* diffusion of a vacant Ta site along the (11-21) twin boundary in TaN of WC type: RPBE (remark: not checked against measurements) E_segr vs the same defect in bulk TaN (<0 = bound) -0.94 eV
* a-Si:H with 10 at.% H (H12Si108 model), reaction Si-H + HCl → Si-Cl + H2 of one molecule with one Si-H bond, at one representative 1.5 Å bond, attacked Si with bond lengths Si–H 1.50 Å and Si–Si 2.33, 2.35 and 2.48 Å, leaving H bonded to 1 Si: rev-vdW-DF2 on r2SCAN+rVV10 geometries (remark: not checked against measurements; a learned potential made the glass; some cells of the glass have a lower form) pre-reactive complex energy relative to the separated reactants (free molecule and empty glass) 0.76 eV
* wurtzite AlN with Y on 25% of the cation sites, with the dopants confined to every second basal plane, stress-free, Al36Y12N48 cell, uniform polarization reversal through the layered hexagonal structure: r²SCAN (remark: not checked against measurements) ferroelectric switching barrier 207.4 meV per formula unit, E_reversed − E_initial (dopants fixed in place) -0.1 meV per formula unit
* an interstitial H2 molecule in amorphous In-Ga-Zn oxide (In:Ga:Zn = 1:4:1), mean over sites beside voids: HISS + transition-state theory with r2SCAN prefactors (remark: a learned potential made the glass; not checked against measurements) log10 rate of the lowest-barrier H2 diffusion hop, in s⁻¹, charge state 0, T = 100 °C -2.9, log10 rate of the lowest-barrier H2 diffusion hop, in s⁻¹, charge state 0, T = 250 °C 1.5
* gaseous MoO(SiHCl2)Cl2: ωB97M-V//ωB97X-D3(BJ) ground-state multiplicity 2
* Al2O3/SiO2 gate stack on Si(001), Si dangling bond (backed by three Si) (charge -1; 0.2 Å into the Si from the Si/SiO2 interface at the channel's upper face; nearest its centre are Si at 0.0 Å, Si at 2.4 Å and Si at 2.4 Å) in a stack: PBEsol on HSE06 geometries (remark: atoms' shifts narrowly missed their lab check; one small model of the interface) mean initial-state Si 2p core-electron binding energy shift (ΔCEBE) induced by the defect on 2 atoms lying 4.3 Å from its centre -0.32 eV
* single Si atom adsorbed on Zr(0001): GGA-PBEsol (remark: not checked against measurements) adsorption energy relative to the free atom (negative = bound) -5.443 eV
* antipolar orthorhombic (Pbca) ZrO2 with Al on 12.5% of the cation sites and compensating vacancies on 3.12% of the O sites, clamped to the polar phase's (001) plane at +2% biaxial strain, in its own lowest orientation, one quasi-random Zr28Al4O62 cell: HSE06 on r2SCAN+rVV10 geometries (remark: not checked against measurements) calculated bandgap energy (counting any defect levels) 4.88 eV
* elementary step CH3OH* → CH2OH* + H* on CO-covered Mo(321) with 9.0 preadsorbed CO per nm², surface cell area 1.11 nm²: rev-vdW-DF2 (remark: this method missed its lab check on clean surfaces' barriers; the layer has a lower arrangement that the search missed; the search may have missed a lower arrangement of the layer) energy barrier for the surface reaction from the adsorbed initial state 1.19 eV, transition-state destabilisation relative to the clean surface, both energies referenced to the gas (positive = less stable) 0.37 eV
* (2×1)-reconstructed Si(100) surface with one Si–OH and one Si–H per dimer, all Si–OH on the same side of the row, C atom (in a molecule with no bond to the surface; bonded to 2 H, N and C; one of 3 alike) of intact adsorbed NEt3, surface coverage 0.85 nm⁻²: r2SCAN ΔSCF on r2SCAN+rVV10 geometries (remark: not checked against measurements; the surface is metastable, as it has a lower form) core-level C 1s binding-energy shift (relative to C bonded to 2 H, N and C in gaseous NEt3) -0.55 eV, initial-state part of the C 1s shift (relative to C bonded to 2 H, N and C in gaseous NEt3) 0.55 eV, final-state (screening) part of the C 1s shift (relative to C bonded to 2 H, N and C in gaseous NEt3) -1.10 eV
* 3C-SiC, Si-site Mo, 3C polytype, charge 0, spin 1, about Td symmetry, nucleus: Mo with 4 C at 2.03 Å, part of the defect and with the most spin: PBEsol on HSE06 geometries (remark: transition-metal guests' couplings missed their lab check; the orbital term is left out, and may be large) ⁹⁵Mo Fermi contact coupling 36.2 MHz, molybdenum-95 axial hyperfine coupling b (A∥ = a + 2b) 0.00 MHz
* hexagonal MoC (P-6m2), Hf diffusion via vacancies, substituting for Mo, as a complex with a vacant Mo site: optB86b-vdW on r2SCAN geometries (remark: not checked against measurements) impurity–vacancy binding energy (positive if attractive) 0.42 eV
* reaction of PtHCl(CO)2 with H2 to form PtH2(CO)2 and HCl in the gas phase: CCSD(T)//ωB97X-D3(BJ) (remark: the same calculation in ωB97M-V missed its lab check on activation energies; its basis overbinds saddles with such heavy atoms, so the barrier is probably too low) enthalpy of activation at 298 K (singlet pathway, from separated reactants) 125.9 kJ/mol
* F adsorbed on free-standing single-layer 2H-WTe2: HSE (remark: such values missed their lab check) (+/−) transition level above the valence band 0.49 eV, (+/−) transition level below the conduction band 1.03 eV, ε(+1/-1) vs. vacuum -4.50 eV
* single Re atom adsorbed on Hf(0001): RPBE (remark: the same calculation in r2SCAN+rVV10 missed its lab check on barriers; the slab's magnetism may be an artefact) lowest hopping diffusion barrier 0.202 eV
* orthorhombic ordered Mg0.5Zn0.5O (Pmc21), Mg-site Ag, alloy with an ordered atomic arrangement: r2SCAN with HSE06 band edges (remark: this method missed its lab check on levels) zero-phonon line energy E_ZPL for capture of a hole by the defect with charge -1 1.98 eV
* a single Cl adatom on monolayer 1T-HfS2: transition-state theory on rev-vdW-DF2 (remark: the same calculation in r2SCAN+rVV10 missed its lab check on barriers; the prefactor is assumed, and may be tenfold off) per-path rate constant for hopping in the lowest-barrier direction at 25 °C 2.1e+07 s⁻¹, per-path rate constant for hopping in the lowest-barrier direction at 100 °C 3.3e+08 s⁻¹, per-path rate constant for hopping in the lowest-barrier direction at 250 °C 8.2e+09 s⁻¹, per-path rate constant for hopping in the lowest-barrier direction at 400 °C 5.3e+10 s⁻¹
* HfZrO4 (P21), Mn on Zr's site, an ordered alloy: DD-RSH-CAM (remark: less sure for a partly filled d or f shell; this method missed its lab check) (−/2−) double acceptor level above the valence band 2.86 eV, (−/2−) double acceptor level below the conduction band 3.86 eV
* IrF6 on the (211) surface of iridium precovered with 11.0 fluorine atoms per nm², surface cell area 1.09 nm²: optB88-vdW//rev-vdW-DF2 (remark: a rough estimate, and no saddle; the path's top lies elsewhere) penetration energy of the molecule through the preadsorbed layer vs. gas phase -0.05 eV
* the transition state of the gas-phase ligand exchange Cu(dmap)2 + AlH(CH3)2 → CuH(dmap) + Al(dmap)(CH3)2, doublet path, step 2 of 2; dmap: 1-dimethylamino-2-propoxide: ωB97X-D3(BJ) Al–O separation for the bond created by the reaction 1.81 Å, MBO of the Al–O bond that forms in the reaction 1.15
* (101)-oriented alpha-cristobalite SiO2 with 4.9 Q3 Si-OH surface sites per nm², band of the bend of OH bonded to Si (mixed with the Si-O stretch of OH bonded to Si; motion of the slab's own bonds; 6 modes per cell) at the reacting site after the step O-SiMe3* + WF6 → O-WF5* + SiMe3F (earlier: SiMe3(NMe2) binds at O-H and loses NMe2 as HNMe2), cell area 1.6 nm²: rev-vdW-DF2 (remark: not checked against measurements; the product may have lower forms) IR intensity per cell from the dynamic dipole normal to the surface 330 km/mol
* the gas-phase dissociative electron attachment e⁻ + SiMe3(NHtBu) → SiMe3 + NHtBu⁻: CCSD(T)//ωB97X-D3(BJ) (remark: not checked against measurements) thermochemical threshold E_th(0 K) 3.59 eV
* added sulfur atom in amorphous WSi2, mean of all supercells, at the rate-limiting saddle of the lowest-barrier percolating path: r²SCAN (remark: a learned potential made the glass) distance from S to the nearest host atom 2.13 Å, nearest-neighbour count of S 4
* C-type Y2O3, Y-site Zr paired with Y-site Ca, charge +1, spin 1/2, on the Y site with 6 O at a mean 2.28 Å and the Y site with 6 O at a mean 2.28 Å, about C1 symmetry, nucleus: Y with 6 O at 2.17 to 2.54 Å, 2.54 Å from the atom with the most spin: r2SCAN on HSE06 geometries (remark: the isotropic part lacks core polarization) ⁸⁹Y isotropic hyperfine coupling constant 7.96 MHz, ⁸⁹Y dipolar hyperfine coupling constant T (A∥ = A_iso + 2T) -1.81 MHz
* amorphous In-Ga-Zn oxide (In:Ga:Zn = 1:1:2), Zn atom (bonded to 5 O; 3.84 Å from the defect) at an O vacancy (charge +2; the missing O was bonded to 2 Ga and 1 Zn; nearest metals Zn at 2.6 Å, Ga at 2.9 Å, Ga at 3.0 Å, Zn at 3.1 Å and Zn at 3.2 Å): HSE06 on r2SCAN geometries (remark: such values missed their lab check; a learned potential made the glass; includes a lasting rearrangement of the glass) QCC C_Q for Zn-67 29.9 MHz
* interstitial O near the interface of amorphous HfO2 on amorphous In3GaZn2O8, 1.0 Å into the amorphous HfO2 from interface 1, bonded to 2 Hf + 1 O + 1 Zn at charge +2, bonded to 1 Hf + 1 In + 1 Zn at charge -2: r²SCAN (remark: one site in one model; a metastable level in HSE06; the same calculation in HSE06 missed its lab check) trap energy E_T − E_V for the 0/-1 transition, with respect to the a-In3GaZn2O8 valence band 0.81 eV
* hydroxylated (111) face of MgO with bromine in place of 3.3 of the original 13.1 bridge-bonded OH groups per square nanometer, removal of one surface atom as MgBr2(g), 0.92 nm² surface cell: r2SCAN+rVV10 (remark: not checked against measurements; an upper bound) lowest-energy removal cost among the sites examined, any ligands taken off the surface 5.54 eV
* cubic ZrN (Fm-3m), freestanding 1.78-nm-thick (110)-oriented thin film, 11-layer slab at 300 K, current in the [1-10] direction: PBEsol on rescaled r2SCAN geometries (remark: not checked against measurements) ballistic conductance normalised to width 20.4 G₀/nm, ballistic conductance per unit cross-sectional area 0.893 ×10¹⁵ S/m², bulk-normalized ballistic conductance per area 0.780, conductivity normalised by its bulk value at the same constant τ 0.495, majority-spin ballistic conductance fraction G_maj/(G_maj + G_min) 51 %
* NH2/NH-terminated β-Si3N4(0001) (6.0 NH2 nm⁻², 6.0 NH nm⁻²), band of the wag of NH2 bonded to Hf and Si (mixed with the twist of NH2 bonded to Hf and Si; the higher in wavenumber of 2 such; one mode per cell) at the reacting site before the step N-H* + N-Hf(NH2)3* → (N)2Hf(NH2)2* + NH3 (earlier: HfCl4 binds at N-H and loses Cl as HCl, then NH3 replaces the grafted group's Cl with NH2, releasing HCl (three times)), cell area 1.5 nm²: GGA-PBEsol (remark: such values missed their lab check in r2SCAN+rVV10) harmonic normal-mode frequency 931 1/cm
* wurtzite AlN (P63mc), Si on Al's site next to Zr on Al's site, charge +1, spin 1/2, about C1 symmetry, nucleus: Zr with 5 N at 2.03 to 2.73 Å, part of the defect and with the most spin: PBEsol on HSE06 geometries (remark: hardly checked against measurements for such a metal; the orbital term is left out, and may be large; the isotropic part lacks core polarization) ⁹¹Zr anisotropic hyperfine coupling constant b (A∥ = a + 2b) 16.8 MHz
* V_N–2H complex near the interface of SiO2 on the polar GaN faces, 1.3 Å into the GaN from its (0001) gallium-face interface with SiO2 (interface 1): TASK (remark: one site in one model; a metastable level in HSE06; the passivant doesn't stay bonded at the defect; the defect moves or rebonds away from this site; includes a wider rearrangement of the stack; its depth differs with its charge; the same calculation in HSE06 missed its lab check) E(+5/+4) − E_V, with E_V of GaN 0.88 eV, E(+4/+3) − E_V, with E_V of GaN 1.21 eV, E(+3/+2) − E_V, with E_V of GaN 1.19 eV, E(+2/+1) − E_V, with E_V of GaN 0.16 eV
* amorphous InGaZnO4 with a low mass density of 5.24 g cm⁻³, Ga atom (bonded to 5 O; to 4 O without the defect; 2.45 Å from the defect) at interstitial H (charge +1; as a hydroxyl; nearest metals Ga at 2.4 Å, Ga at 2.6 Å, In at 2.8 Å, In at 3.1 Å and Zn at 3.3 Å): LAK on r2SCAN geometries (remark: such values missed their lab check; a learned potential made the glass; includes a lasting rearrangement of the glass; the sign means little, as η is near 1) ⁷¹Ga quadrupolar coupling constant C_Q 15.6 MHz